Computed values

amorphous InGaZnO4 (cooled at 270 K/ps), O atom (bonded to 2 Ga and 1 Zn; 3.12 Å from the defect) at an O vacancy (charge 0; the missing O was bonded to 2 In, 1 Ga and 1 Zn; nearest metals Zn at 1.8 Å, In at 1.9 Å, In at 2.7 Å, Ga at 3.3 Å and Ga at 3.5 Å) by LAK on r2SCAN geometries (remark: such values missed their lab check; a learned potential made the glass; includes a lasting rearrangement of the glass) => ¹⁷O quadrupolar coupling constant C_Q 4.93 MHz
amorphous oxide with a metal composition of In:Ga:Zn = 1:1:2, Zn atom (bonded to 4 O; 3.86 Å from the defect) at an O vacancy holding two H (charge 0; as two H on metals; the missing O was bonded to 2 In and 2 Zn; nearest metals Zn at 2.1 Å, Zn at 2.2 Å, In at 2.2 Å, In at 2.5 Å and Zn at 3.5 Å) by LAK on r2SCAN geometries (remark: such values missed their lab check; a learned potential made the glass) => ⁶⁷Zn C_Q 11.4 MHz
amorphous oxide with a metal composition of In:Ga:Zn = 3:2:1, O atom (bonded to 3 Ga; 2.18 Å from the defect) at an O vacancy (charge +2; the missing O was bonded to 2 In and 2 Ga; nearest metals In at 2.2 Å, Ga at 2.2 Å, Ga at 2.3 Å, In at 2.4 Å and In at 3.0 Å) by r2SCAN (remark: not checked against measurements; a learned potential made the glass; includes a lasting rearrangement of the glass; without the cell's charged background, about 0.2 eV higher per unit of positive charge; with the core hole its sign may differ) => O 1s XPS binding energy shift (initial-state approximation) referenced to the mean of all O sites in the defect-free film 0.80 eV, defect-induced initial-state shift in the O 1s binding energy of the same atom 0.59 eV
gaseous AlH(N(CH3)2)2, at 10 Pa with 100 Pa N2 as the bath gas by unimolecular rate theory on CCSD(T)//PBE0-D3(BJ) (remark: the same calculation in ωB97M-V missed its lab check on main-group rates) => log10 of the total rate of unimolecular breakdown in one step, in s⁻¹, at 100 °C -12.4, log10 of the total rate of unimolecular breakdown in one step, in s⁻¹, at 200 °C -7.0, log10 of the total rate of unimolecular breakdown in one step, in s⁻¹, at 300 °C -3.4, log10 of the total rate of unimolecular breakdown in one step, in s⁻¹, at 400 °C -0.9, temperature needed for one-step unimolecular decomposition at a total rate of 0.01 s⁻¹ 350 °C
SiOCH, modeled as methylated amorphous SiO2 with 2.8 Si-CH3 and 1.4 OH per nm², reaction Ru(acac)2(CO)2 → Ru(acac)2(CO)* + CO (Ru(acac)2(CO)2 = bis(acetylacetonato)dicarbonylruthenium), 1.45 nm² surface unit cell, gas-phase pressure of 10 Pa by transition-state theory on ωB97M-V//r2SCAN+rVV10 (remark: r2SCAN+rVV10 missed its lab check on sticking probabilities; one patch of a glass that a learned potential made; the slab may have a lower form; with estimated vibrations) => log10[k(250 °C)/s⁻¹] for the adsorbed precursor state reacting -0.9
SiO2 on the polar faces of GaN, interstitial H (charge -1; 4.0 Å into the amorphous SiO2 from the interface at the N face (000-1) of GaN; nearest its centre are H at 0.0 Å, Ga at 1.5 Å and O at 2.6 Å) in a stack by PBEsol on HSE06 geometries (remark: atoms' shifts narrowly missed their lab check; one small model of the interface; atoms move off their sites) => defect-induced initial-state Ga 2p core-level shift for one atom 1.5 Å from the defect center -1.09 eV, defect-induced initial-state O 1s core-level shift for one atom 2.6 Å from the defect center -0.14 eV, defect-induced initial-state O 1s core-level shift for one atom 2.7 Å from the defect center -0.71 eV, defect-induced O 1s core-level binding energy shift (initial-state approximation, single atom at 2.9 Å from the defect centre, lower-valued of 2 groups there) -0.69 eV, defect-induced initial-state O 1s binding-energy shift for one atom 2.9 Å from the defect center (higher-valued of 2 site types at that distance) -0.11 eV, defect-induced O 1s core-level binding energy shift (initial-state approximation, single atom at 3.0 Å from the defect centre, lower-valued of 2 groups there) -0.85 eV
AlMe2Cl adsorbed on fluorinated anatase TiO2(001), with 4.7 terminal F per nm², 0.78 intact molecules per nm² by ωB97M-V//r2SCAN+rVV10 (remark: not checked against measurements; the real surface's reconstruction is left out) => adsorption energy relative to half a free dimethylaluminum chloride molecule, [AlMe2Cl]2 -0.88 eV
gaseous TeMe, name: methyltellurium by binary-encounter-Bethe (BEB) theory on Hartree-Fock orbitals with an ωB97M-V threshold (remark: not checked against measurements) => total ionisation cross section σ_ion for 10 eV electrons 0.574 Å², total ionisation cross section σ_ion for 12 eV electrons 1.48 Å², total ionisation cross section σ_ion for 15 eV electrons 2.85 Å², total ionisation cross section σ_ion for 20 eV electrons 4.78 Å², total ionisation cross section σ_ion for 30 eV electrons 7.13 Å², total ionisation cross section σ_ion for 50 eV electrons 8.47 Å²